DFT results

With Boltzmann equation in r2SCAN, we obtain for Ba₂Y₂Zn₈O₁₃ in P1, no. 1 an off-diagonal fraction κOD/κL at 300 K (BTE, r2SCAN) of 28.38 %, a max-to-min anisotropy ratio of the phonon thermal conductivity at 300 K from r²SCAN BTE calculations of 1.37, a r2SCAN BTE phonon thermal conductivity κph in the direction of poorest heat conduction at 300 K of 1.36 W/mK, a mean fractional phonon linewidth at T = 300 K from r²SCAN Boltzmann transport calculations of 3.74 % and an orientationally averaged κ_lat at 300 K from r2SCAN of 1.63 W/mK. Calculations on LiGe₃SbTe₅ in Cm, no. 8 with r2SCAN yield a D_calc of 5.80 g/cm^3, an energy relative to the most stable decomposition products of 49 meV atom⁻¹ and a crystal binding energy relative to isolated atoms of 2.92 eV atom⁻¹.